DFT results

DFT (r2SCAN) gives the lanthanum orthoantimonate(010) surface [C2/c, #15] a surface energy of 0.81 J/m2.